{"formula": "SrCuSF(101) surface", "sg": "No. 129", "case": "top layer Sr, then CuF, from the bulk band edges", "xc": "r²SCAN", "electron affinity χ [eV]": 0.38}
{"formula": "Cu2InAlSeS3(10-1) surface", "sg": "No. 1", "case": "top layer Cu, then Se, from the bulk band edges", "xc": "r²SCAN", "electron affinity χ [eV]": 4.05}
{"formula": "NaLiCO3(010) surface", "sg": "No. 1", "case": "top layer Na, then Na and O, from the bulk band edges", "xc": "HSE06", "electron affinity χ [eV]": -0.86}
{"formula": "zinc-blende MgTe(110) surface", "case": "top layer MgTe, then MgTe, from the bulk band edges", "xc": "r2SCAN+rVV10", "electron affinity χ [eV]": 3.03}
{"formula": "CsOH·3H2O(100) surface", "sg": "No. 14", "case": "top layer Cs, then O, from the bulk band edges", "xc": "HSE06", "electron affinity χ [eV]": 0.07}
{"formula": "BaGa2O3S(100) surface", "sg": "No. 44", "case": "top layer Ba2O2, then Ga2S, from the bulk band edges", "xc": "HSE06", "electron affinity χ [eV]": 0.77}
{"formula": "Sr3Ti2O5F4(001) surface", "sg": "No. 139", "case": "top layer a half layer of F, then Sr, from the bulk band edges", "xc": "HSE06", "electron affinity χ [eV]": 4.86}
{"formula": "Ba2InRuO6", "sg": "P-3m1", "case": "(0001) surface, ending in half a plane of In over 3 O, from the bulk band edges", "xc": "r²SCAN", "electron affinity χ [eV]": 3.47}
{"formula": "silver cadmium aluminum oxide (AgCd2AlO4)", "sg": "No. 121", "case": "(110) face, top layer O, then 2 Cd, from the bulk band edges", "xc": "r²SCAN", "electron affinity χ [eV]": 5.29}
{"formula": "zinc oxide (ZnO)", "sg": "No. 186", "case": "(10-10) face, top layer Zn3O3, then Zn3O3, from the bulk band edges", "xc": "HSE06", "electron affinity χ [eV]": 4.54, "experimental value": "ZnO (wurtzite, P63mc): electron affinity = 4.35 eV"}
{"formula": "bonaccordite (Ni2FeO2(BO3))", "case": "(201) face, top layer a half layer of Ni, then 5 O, from the bulk band edges", "xc": "r2SCAN+U", "electron affinity χ [eV]": 4.09}
{"formula": "lanthanum tungsten oxide (La3WO7)", "sg": "No. 11", "case": "(001) face, top layer a half layer of O, then O and O, from the bulk band edges", "xc": "r2SCAN+U", "electron affinity χ [eV]": 2.27}
{"formula": "type-II clathrate Ge(110) surface", "sg": "No. 227", "case": "top layer 2 Ge, then 3 Ge, from the bulk band edges", "xc": "HSE06", "electron affinity χ [eV]": 4.05, "experimental value": "Ge (diamond structure, Fd-3m): electron affinity = 4 eV (298 K)"}
{"formula": "Sr2CoSbO6(001) surface", "sg": "No. 12", "case": "top layer a half layer of Co, then O, from the bulk band edges", "xc": "r2SCAN+U", "electron affinity χ [eV]": 3.57}
{"formula": "Zn2Sn2AsP3(110) surface", "sg": "No. 5", "case": "top layer a half layer of Zn, then P, from the bulk band edges", "xc": "r²SCAN", "electron affinity χ [eV]": 4.16}
{"formula": "YGaF6", "sg": "Fm-3m", "case": "(110) surface, ending in 2 F over YGaF2, from the bulk band edges", "xc": "HSE06", "electron affinity χ [eV]": 4.13}
{"formula": "ordered In1.5Al0.5O3(10-11) surface", "sg": "No. 148", "case": "top layer a half layer of In, then O and O, from the bulk band edges", "xc": "r²SCAN", "electron affinity χ [eV]": 3.95}
{"formula": "silver indium gallium telluride (AgInGa4Te8)", "sg": "No. 5", "case": "(001) face, top layer a half layer of Te, then Te and AgGa, from the bulk band edges", "xc": "HSE06", "electron affinity χ [eV]": 5.06}
{"formula": "Sr10(PO4)6S(01-11) surface", "sg": "No. 147", "case": "top layer O, then Sr and O, from the bulk band edges", "xc": "r²SCAN", "electron affinity χ [eV]": 0.72}
{"formula": "La3SbO7(110) surface", "sg": "No. 63", "case": "top layer a half layer of O, then O, from the bulk band edges", "xc": "r²SCAN", "electron affinity χ [eV]": 1.99}
{"formula": "BeSnAsP(20-1) surface", "sg": "No. 9", "case": "top layer As, then Be, from the bulk band edges", "xc": "r²SCAN", "electron affinity χ [eV]": 4.03}
{"formula": "vacancy-ordered double perovskite Cs2TeCl6(110) surface", "sg": "No. 225", "case": "top layer a half layer of Cl, then Cs2TeCl2, from the bulk band edges", "xc": "HSE06", "electron affinity χ [eV]": 3.68}
{"formula": "calcium magnesium oxide (Ca2MgO3)", "sg": "No. 164", "case": "(10-11) face, top layer a half layer of O, then Ca, O and Mg, from the bulk band edges", "xc": "r²SCAN", "electron affinity χ [eV]": 0.29}
{"formula": "CaTa2O6", "sg": "C2/m", "case": "(10-1) surface, ending in O over O and TaO, from the bulk band edges", "xc": "HSE06", "electron affinity χ [eV]": 2.41}